TASK on r²SCAN+rVV10 geometries predicts that (001)-oriented polar orthorhombic Hf0.5Zr0.5O2 (space group Pca2_1) between short-circuited (110)-oriented tungsten electrodes (8 cation planes thick, ordered alloy, bcc W strained to fit the film, abrupt single-domain model, polarization counted from cubic fluorite, with Ti in place of all the outermost cations at its top interface) (remark: not checked against measurements; such voltages were far off in lab checks, mostly with the wrong sign) has an internal bias voltage at zero displacement field (top minus bottom electron barrier height) of 0.11 V.
TASK on r²SCAN+rVV10 geometries predicts that a shorted capacitor of wurtzite Al0.67Sc0.33N (0001) on Pt(111) and under Al(111) (8 cation planes thick, ordered alloy with zigzag chains of the rarer cation, fcc Pt and fcc Al strained to fit the film, abrupt single-domain model) (remark: not checked against measurements; an electrode reconstructed; such voltages were far off in lab checks, mostly with the wrong sign) has an internal bias voltage at zero displacement field (top minus bottom electron barrier height) of -1.05 V.
r²SCAN+rVV10 predicts that a shorted capacitor of tetragonal (P4mm) BaTiO3 (001) between TiN(001) electrodes (16 cation planes thick, ending in TiO2 below and BaO above, rock-salt TiN strained to fit the film, abrupt single-domain model) (remark: not checked against measurements; the electrode is strained by up to 6.1%; carriers spilled into the film in r2SCAN+rVV10, so barriers and fields reflect a pinned band edge, not the interface; rough, as the potential in the film isn't linear; such voltages were far off in lab checks, mostly with the wrong sign) has an internal bias voltage at zero displacement field (top minus bottom electron barrier height) of -0.29 V.
RPBE on r²SCAN+rVV10 geometries gives a shorted capacitor of polar (Pca21) Hf0.5Zr0.5O2 (001) between Mo(110) electrodes (8 cation planes thick, ordered alloy, bcc Mo strained to fit the film, abrupt single-domain model, polarization counted from cubic fluorite, with Nb in place of all the outermost cations and 1/2 O added for each outermost cation at its top interface) (remark: not checked against measurements; such voltages were far off in lab checks, mostly with the wrong sign) an internal bias voltage at zero displacement field (top minus bottom electron barrier height) of 0.31 V.